DFT results

[WC] CeMg2Si2-type BaPd2As2: mean density of states in a window of roughly ±0.2 eV centred on EF = 0.426 states/eV per atom
[DFT (r2SCAN)] tetragonal ThO2 (space group P4_2/mnm): calculated density = 8.447 g/cm³, average nearest-neighbor distance = 2.324 Å, lattice parameter a = 5.262 Å, unit-cell edge length c = 3.749 Å, closest interatomic contact involving thorium = 2.324 Å [observed: ThO2 (fluorite, Fm-3m): density = 10 g/cm³ (theoretical density)]
[PBE0@PBE] orthorhombic ordered Sn0.5Si0.5O2 (space group Cmmm), shear strain of +1.5% between the [010] and [100] directions: computed band-gap energy = 4.75 eV
[r2SCAN+D3(BJ)] monoclinic TiSiO4 (space group P2) (remark: doubtful): conduction-band effective mass = 6.80 m_0